Simulation summary

[r²SCAN+rVV10] CuMgZnTe3 (C2/m): formation energy = -0.48 eV per atom
[r²SCAN] Y2CoAl (P63/mmc): formation energy = -0.16 eV per atom
[r²SCAN] MgCrPt2 (P4/mmm): formation energy = -0.61 eV per atom
[r²SCAN] TaZn2Ga (P4/mmm): formation energy = -0.19 eV per atom